Computed values

[r2SCAN] AlPdMg₂Ba [P4/mmm]: ⟨V_Bader⟩(Ba) = 31.6 Å³, ⟨V_Bader⟩(Mg) = 11.5 Å³, ⟨V_Bader⟩(Pd) = 53.1 Å³, ⟨V_Bader⟩(Al) = 21.0 Å³
[r2SCAN] AuZr [P4/mmm]: ⟨V_Bader⟩(Zr) = 14.9 Å³, ⟨V_Bader⟩(Au) = 24.4 Å³
[r2SCAN] InCa₂N [R3̄m]: ⟨V_Bader⟩(Ca) = 14.7 Å³, ⟨V_Bader⟩(In) = 42.1 Å³, ⟨V_Bader⟩(N) = 20.2 Å³
[r²SCAN+rVV10] C₉H₇N₃OS [P1̄]: ⟨V_Bader⟩(C) = 9.3 Å³, ⟨V_Bader⟩(H) = 5.5 Å³, ⟨V_Bader⟩(O) = 16.7 Å³, ⟨V_Bader⟩(N) = 15.8 Å³, ⟨V_Bader⟩(S) = 24.6 Å³